First-principles data

Task: estimate the PBEsol result for CuPdAg4 (C2/m).
Answer: lowest Γ-point phonon frequency excluding acoustic modes (imaginary reported as negative) 72.97 cm^-1